At the DFT (r2SCAN) level, ZnSiF6 (space group P-31c) shows a bandgap (r2SCAN, SOC not included) of 6.76 eV.

At the DFT (r2SCAN) level, CsCuIF (space group P3m1, #156) shows a bandgap (r2SCAN, SOC not included) of 1.88 eV.

At the DFT (r2SCAN) level, K3GeTe3 (space group C2/c, #15) shows a bandgap (r2SCAN, SOC not included) of 1.50 eV.

At the DFT (r2SCAN) level, CuScAs2O7 (space group C2, #5) shows a bandgap (r2SCAN, SOC not included) of 0.57 eV.

According to DFT (r2SCAN), C3H11IN2 (space group P2_1/c, #14) has a bandgap (r2SCAN, SOC not included) of 5.00 eV.

According to DFT (r2SCAN), PbZrCl6 (space group C2/m) has a bandgap (r2SCAN, SOC not included) of 3.37 eV.

According to DFT (r2SCAN), C36H36N2Si2 (space group P-1) has a bandgap (r2SCAN, SOC not included) of 1.65 eV.

At the DFT (r2SCAN) level, double perovskite Sr2LaBiO6 shows a bandgap (r2SCAN, SOC not included) of 2.51 eV.

According to DFT (r2SCAN), CaCeAc2P4 (space group P2/m, #10) has a bandgap (r2SCAN, SOC not included) of 0.31 eV.

According to DFT (r2SCAN), C14H14MoO6 (space group P-1, #2) has a bandgap (r2SCAN, SOC not included) of 2.63 eV.

At the DFT (r2SCAN) level, RbInI2 (space group R-3m) shows a bandgap (r2SCAN, SOC not included) of 2.86 eV.

According to DFT (r2SCAN), Na2HgI4 (space group Fd-3m, #227) has a bandgap (r2SCAN, SOC not included) of 1.70 eV.